First-principles data

Q: What does B3LYP-D4/C-PCM give for the second transition state in the aqueous cleavage of the Si-O bond of Si(OSiH3)2(CH3)-OSiH3 (a cluster model of a low-k organosilicate) by water (helped by F⁻) (3 further explicit waters, etchant at 1 mol/L, associative path; at this point: 2 H transfers)?
A: The d(Si–O) for the bond to the leaving group is 1.820 Å and the magnitude of the imaginary frequency ν‡ is 421 cm⁻¹.

Task: estimate the r2SCAN meta-GGA result for a Si vacancy near the interface of SiO2 on Si(111) (7.8 Å into the Si from interface 2, at a site bonded to 4 Si) (remark: one site in one model; a nearby site is lower; a lower state of another sort isn't counted; the same calculation in HSE06 missed its lab check).
Answer: 0/-1 trap level above the silicon valence band edge 0.58 eV and -1/-2 trap level above the silicon valence band edge 0.76 eV

Task: estimate the LAK ΔSCF on r2SCAN geometries result for a Zn atom (neighbours O at 1.99, 2.03, 2.06 and 2.08 Å; H at 1.73 Å; nearest metal In at 2.93 Å; 1.73 Å from the defect) at an O vacancy with one H 2.7 Å away (charge -1; as H on metal; the missing O was bonded to 1 In and 2 Zn; the metals nearest to the vacant site are Zn at 1.2 Å, Zn at 1.8 Å, In at 2.3 Å, Ga at 2.9 Å and Ga at 2.9 Å) in amorphous-phase InGaZnO4 (remark: not checked against measurements; a learned potential made the glass; metals trap two of the electrons, and in HSE06 such forms are almost never as stable as charge +1; without the cell's charged background, about 0.2 eV higher per unit of positive charge).
Answer: ΔBE(Zn 2p) relative to the Zn mean in the defect-free film -0.11 eV

Task: estimate the ωB97M-V/SMD//B3LYP-D4 result for the solution-phase reaction SiH(NH2)2(SiH3) + H2O2 → SiH(NH2)2(OSiH3) + H2O (solvent: water) (solutes in molecular (undissociated) form, 1 M in pure water, implicit solvation only) (remark: checked against only a few measurements).
Answer: reaction free energy at 25 °C -544.5 kJ mol⁻¹ and electronic energy change of the reaction -563.5 kJ mol⁻¹

Q: What does r2SCAN+rVV10 give for an SnS-type monolayer of GeTe (lowest form kept from a search in a 2×2 cell, on the polar form's lattice, space group Pmn21) (remark: not checked against measurements; the gap closes, so it's sensitive to the k-mesh; only roughly relaxed, and may have returned to the polar or another known form)?
A: The relative energy (polar phase set to zero) is 0.00 meV per 4-atom cell.

Q: What does HSE06+D3(BJ) give for F substituting for the O of an O dangling bond backed by a single Si, near the a-SiO2/monolayer MoS2 interface (d_int = 0.5 Å (in a-SiO2, from interface #1)) (remark: one site in one model; shallow levels aren't counted)?
A: The charge state stable throughout the bandgap of single-layer MoS2 is 0.00 e.

Task: estimate the RPBE//r2SCAN+rVV10 result for the reaction H(surface) + 1/2 I2(g) → I(surface) + 1/2 H2(g) on H-terminated Si(110) surface, one H atop each top Si atom, after I substitution of 4.8 H nm⁻² (1.25 nm² surface cell) (remark: r2SCAN+rVV10 missed its lab check on metals).
Answer: coverage-averaged reaction energy, 0 → this coverage -0.36 eV

Q: What does ωB97M-V/SMD//B3LYP-D4 give for the aqueous cleavage of the Si-N bond of Si(CH2SiH3)(OH)2-NHSiH3 (a cluster model of SiCN) by HO2⁻ (keeping its O-O bond) (3 further explicit waters, etchant at 1 mol/L, associative path) (remark: this method missed its lab check)?
A: The ΔE_el(separated reactants → reactant complex) is -67.6 kJ mol⁻¹, the electronic energy change from the separated reactants to the first transition state (forming the Si-O bond) is -38.4 kJ mol⁻¹, the ΔE_el (separated reactants → INT1 adduct) is -56.0 kJ mol⁻¹, the electronic energy ΔE of the second TS (transfer of H) measured from the separated reactants is -15.8 kJ mol⁻¹, the electronic energy ΔE of intermediate 2 (adduct) referenced to the free reactants is -47.9 kJ mol⁻¹ and the electronic energy of TS3 (Si–N bond cleavage and H transfer) relative to separated reactants is -26.0 kJ mol⁻¹.

Task: estimate the RPBE result for B trapped at a vacancy in Ni in Fm-3m (ferromagnetic, B next to 8 Ni) (remark: rough, from a coarse k-mesh).
Answer: defect relaxation volume -4.7 Å3

Task: estimate the r2SCAN meta-GGA result for W substituting for Ru at the coincidence interface of RuAl(110) with Ta-terminated WC-type TaN(0001) (one solute atom per 1.51 nm², matched at 6:10 surface cells, rotated by 24.7°, TaN strained by 1.6% and -0.5%) (remark: this method missed its lab check; an idealized interface, with no sites tried inside the TaN; the host has moments that may be an artifact; the conductor would break within itself first).
Answer: change in ideal work of separation per segregant atom, Rice-Wang thermodynamic model, segregant on the RuAl fracture surface (negative if embrittling) -1.01 eV and solute effect on work of separation, ΔW_sep per unit area, solute on the RuAl cleavage surface -0.11 J m⁻²

Q: What does r2SCAN+rVV10 give for the band of the symmetric Mo-O stretch of O bonded to Hf and Mo (one mode per cell) at the reacting site after the step O-H* + O-MoO2Cl* → (O)2MoO2* + HCl (earlier: MoO2Cl2 binds at O-H and loses Cl as HCl) on hydroxylated m-HfO2(-111) surface (OH coverage: 2.3 nm⁻² terminal, 2.3 nm⁻² bridging) (cell area 1.3 nm²) (remark: not checked against measurements; other bonds also changed, which the equation doesn't show; the product may have lower forms)?
A: The infrared intensity per cell for polarization perpendicular to the surface is 140 km/mol.

Task: estimate the LDA on r2SCAN+rVV10 geometries result for a slab model of the orthorhombic Pca21 ZrO2 (001) surface (free-standing, 3 cation layers) (bare slab, polar direction along c) (remark: not checked against measurements; includes the effect of the field from its faces' net charge; it may have no barrier to the lower form; only metastable).
Answer: surface excess energy per unit area relative to the parent crystal, averaged over both sides 2.316 J m⁻² and relative energy ΔE referenced to monoclinic P21/c bulk 1326.6 meV per cation

Q: What does HISS give for N_O near the Al2O3/GaN(0001) interface (1.1 Å into the amorphous Al2O3 from interface 1, the Ga face, (0001), of GaN against Al2O3, at a site bonded to 2 Al + 1 Ga, Fermi level at the VBM of GaN, against N2 molecules and O2 molecules) (remark: one site in one model; not checked against measurements)?
A: The E_f (q = 0) is 4.68 eV and the E_f (q = -1) is 6.83 eV.

Task: estimate the r2SCAN+rVV10//rev-vdW-DF2 result for gaseous Al2(C8H15N2)2(Et)4 in the saturated vapor over solid Al2(C8H15N2)2(Et)4 (C8H15N2 has SMILES CCC(C)N=C1CCC[N-]1) (molecular crystal, space group P21/c, 2 formula units per primitive cell) (remark: the same calculation in rev-vdW-DF2 missed its lab check on differences between like compounds; melting and decomposition are ignored).
Answer: amount fraction at the temperature at which the equilibrium vapour pressure is 1 Torr 0.00026

Task: estimate the LAK on r2SCAN geometries result for an O atom (bonded to 2 Ga and 1 Zn at 1.84 to 1.93 Å) in amorphous In-Ga-Zn oxide (In:Ga:Zn = 1:3:6) (defect-free, quenched sample 7) (remark: such values missed their lab check; a learned potential made the glass).
Answer: ¹⁷O quadrupole coupling constant (C_Q) 5.58 MHz

Q: What does HSE06 hybrid DFT give for Cd on Ga's site next to Mg on Ga's site in wurtzite GaN in P63mc (charge 0, spin 1, about Cs symmetry, nucleus: Mg with 4 N at 2.02 to 2.06 Å, part of the defect, 2.06 Å from the atom with the most spin) (remark: the isotropic part lacks core polarization)?
A: The isotropic HFCC of magnesium-25 is 2.32 MHz and the b(²⁵Mg) = (A∥ − a)/2 is -0.31 MHz.

Task: estimate the HSE06 ΔSCF on r2SCAN geometries result for an O atom (neighbours Ga at 1.88 Å (which has 4 O), Ga at 1.88 Å (4 O), Ga at 2.03 Å (5 O); 3.34 Å from the defect) at an O vacancy (charge 0; the missing O was bonded to 2 Ga and 2 Zn; nearest metals Zn at 2.1 Å, Ga at 2.2 Å, Ga at 2.2 Å, Zn at 2.3 Å and Ga at 3.5 Å) in amorphous Ga-Zn oxide (Ga:Zn = 2:1) (remark: not checked against measurements; a learned potential made the glass).
Answer: ΔBE(O 1s) relative to the O mean in the defect-free film 0.06 eV

Q: What does DFT (PBEsol) give for Mo replacing Sc at the Σ11(113)[1-10] symmetric tilt GB of L1_2-Al3Sc (areal solute density 1/1.11 nm⁻²) (remark: not checked against measurements)?
A: The ΔE_seg for the lowest-energy segregation site, bulk Al3Sc substitutional reference (negative = attractive) is -0.76 eV.

Task: estimate the HSE06-D3(BJ)//r2SCAN+rVV10 result for the etch step (*N)2(*NH)SiF + HCl(g) → (*N)(*NH)SiClF + *NH (HCl breaking the Si-N back bond (to *N)) on β-Si3N4(0001) with 6.0 NH2 and 6.0 NH per nm² (1.50 nm² cell) (remark: r2SCAN+rVV10 missed its lab check on barriers; a higher saddle may lie on the way; the saddle covers only a later part of the step; the saddle covers only part of the step).
Answer: activation barrier in the reverse direction 0.32 eV

Task: estimate the DFT (PBEsol) result for Pd on Cu sites at the (211) twin boundary in θ-CuAl2 (areal solute density 1/0.74 nm⁻²) (remark: not checked against measurements).
Answer: Rice-Wang strengthening energy per solute atom (positive = strengthening, negative = embrittling), solute left at its as-cleaved site 0.10 eV

Q: What does r2SCAN meta-GGA give for an O atom (bonded to 3 In and 1 Ga; 2.75 Å from the defect) at interstitial H (charge +1; as a hydroxyl; nearest metals In at 2.5 Å, In at 2.6 Å, In at 2.6 Å, In at 2.7 Å and Ga at 2.8 Å) in amorphous oxide with a metal composition of In:Ga:Zn = 4:1:1 (remark: such values missed their lab check; a learned potential made the glass)?
A: The ¹⁷O quadrupole coupling constant (C_Q) is -2.29 MHz and the quadrupolar asymmetry is 0.62.

Q: What does PBE0-D3(BJ)/SMD//B3LYP-D4 give for Si-N bond breaking by aqueous N(CH3)4⁺/OH⁻ etchant in the Si nitride model cluster Si(NHSiH3)2(NH2)-NHSiH3 (associative reaction path, 1 M etchant as a preformed complex, 3 added explicit waters) (remark: this method missed its lab check; in ωB97M-V/SMD it lies below a neighboring minimum, so is no barrier from that side)?
A: The ΔG(TS3, Si–N cleavage) vs. separated reactants at 25 °C is 42.9 kJ mol⁻¹.

Task: estimate the HSE06 at r2SCAN's lattice result for a defect pair of Cl replacing Se and Li replacing Zn in zinc blende ZnSe in F-43m (charge 0, C3v symmetry, local vibrational mode: the highest of 2, 2-fold degenerate).
Answer: harmonic frequency calculated in the 64-atom host supercell with one k-point 399 cm⁻¹

Task: estimate the r2SCAN-D4//ωB97X-D3(BJ) result for an intermediate of the gas-phase ligand exchange MnCp2 + Al(CH3)3 → Mn(CH3)Cp + Al(CH3)2Cp (sextet, with both the old and the new bonds) (remark: not checked against measurements; a ground state's spin is unsure).
Answer: enthalpy relative to the separated reactants at 298 K -52.5 kJ mol⁻¹

Q: What does rev-vdW-DF2 give for an ordered monolayer of the thiol C4H10S (R-SH → RS* + ½ H2, R = butyl) on (10-10) face of bare ruthenium (3.49 molecules/nm², 2 per cell)?
A: The N_gauche in the tails is 0 per cell, the mean molecule–substrate bond count is 3 per molecule and the average S(molecule)–Ru(surface) bond distance is 2.42 Å.

Q: What does PBE0-D3(BJ)/SMD//B3LYP-D4 with 12 explicit outer waters give for the aqueous equilibrium [ReO3(OH)(H2O)] + C2H5NO2 ⇌ [ReO3(C2H4NO2)(H2O)] + H2O (ligand, in any protonation state: glycinate) (remark: not checked against measurements, and ωB97M-V/SMD's mean absolute error on binding constants is 2.5 log units; a species may have a lower form)?
A: The log10(K_eq) at T = 25 °C is 1.6.

Q: What does PBE0-D3(BJ)/SMD//B3LYP-D4 give for the aqueous reaction H2O + C6H16OSi4 (SMILES O[Si]12C[SiH]3C[SiH](C[SiH](C3)C1)C2) → C6H18O2Si4 (SMILES C[SiH]1C[SiH]2C[SiH](C1)C[Si](O)(O)C2) (solutes in molecular (undissociated) form, 1 M in pure water, implicit solvation only) (remark: checked against only a few measurements)?
A: The reaction free energy at 25 °C is -53.9 kJ mol⁻¹.

Task: estimate the r2SCAN+rVV10 result for Al(100) slab, initially bare, with S surface coverage of 12.6 atoms per square nanometre (1.27 nm² surface cell) (remark: a rebuilt layer, which a real surface needn't reach).
Answer: average Bader charge, before surface modification, on surface Al atoms that receive 2 added S 0.00 e, Q_Bader (mean, after modification) of surface Al bonded to 2 added S 1.02 e, starting mean length of the surviving Al–Al back bonds at surface Al to which 2 added S will be bonded 2.846 Å and mean bond distance from surface Al carrying 2 added S to its back-bonded Al neighbours, intact bonds, after modification 2.931 Å

Q: What does harmonic transition-state theory on rev-vdW-DF2 give for the bond scission of adsorbed IrF2 that gives IrF* and F* on iridium (100) (remark: this method missed its lab check on barriers)?
A: The log10 of the forward rate constant in s⁻¹ at 200 °C is 11.1, the log10 of the forward rate constant in s⁻¹ at 300 °C is 11.3, the log10 of the forward rate constant in s⁻¹ at 400 °C is 11.5 and the log10 of the reverse reaction rate per site in s⁻¹ at unit coverages and 300 °C is 6.0.

Task: estimate the HSE06 hybrid DFT result for the adsorbed Ni atom on suspended monolayer SnS with the puckered, black-phosphorus-like structure (remark: the same atoms are lower as another defect; such sites, shapes and spins missed their lab check).
Answer: vertical height of Ni above the outermost atomic layer of the monolayer, charge state +1 0.18 Å, Bader partial charge on the Ni atom, cell charge +1 0.35 e, total spin moment, charge state 0 0.0 μ_B, shortest Ni–S bond length, charge state 0 2.15 Å, Bader partial charge on the Ni atom, cell charge 0 0.02 e and total spin moment, charge state -1 1 μ_B

Task: estimate the RPBE//r2SCAN+rVV10 result for the etch step *TiCl3 + HCl(g) → *TiCl3-Cl + H (on 1 Cl) (HCl splitting its H-Cl bond; once the site has reacted with 3 HCl) on pristine anatase TiO2(001) (1.28 nm² surface cell) (remark: not checked against measurements; the surface is metastable, as it has a lower form).
Answer: ΔE_ads before reaction (negative if bound) 0.15 eV

Task: estimate the HSE06 (relaxed in HSE06) result for an H interstitial in amorphous In-Ga-Sn-Zn-O with atomic ratio In:Ga:Sn:Zn = 2:1:1:2 (site average) (remark: a learned potential made the glass; not checked against measurements).
Answer: E_m,min for one proton hop to another O, q = +1 0.76 eV